Simulation summary

At the DFT-HSE06 level, a neutral missing O atom in ScTiO [P4/nmm] (24-atom supercell) shows a D(E) averaged from about 0.4 eV below to about 0.4 eV above E$_F$ of 0.546 states/eV per atom.
According to PET-MAD-S 1.6 (machine-learned potential), neutral H at an interstitial site in Pb$_4$SnS$_4$Se [C2/m] (supercell size: 30 atoms, reference: pure elements) has a defect formation energy of 1.22 eV.
At the MACE-MPA-0 (machine-learned potential) level, the (110) TiW$_4$ surface [I4/m] (10.0 Å thick film) shows a γ$_{surf}$ of 3.81 J/m².
According to DFT-PBEsol, Cd$_3$ZnS$_3$Te [Pm] has a B$_0$ of 59 GPa.